Simulation summary

| formula | space group | case | theory | D(E) averaged from about 0.2 eV below to about 0.2 eV above EF [states/eV per atom] | mean Fermi velocity ⟨vF⟩ [10⁵ m/s] | energy relative to the unstrained structure [meV atom⁻¹] | mean in-plane normal stress in the tension-positive convention [GPa] |
|---|---|---|---|---|---|---|---|
| orthorhombic Zr2HfN | #71 | (001) plane strained biaxially by -1.5% | DFT (PBEsol) | 0.595 | 3.714 | 8.513 | -5.192 |